Simulation summary

Within r²SCAN+rVV10, amorphous Te82Ge18 (remark: a learned potential made the glass) is found to have a vibrational specific heat (harmonic, T = 500 K) of 0.210 kJ/(kg K) and a vibrational specific heat (harmonic, T = 600 K) of 0.211 kJ/(kg K).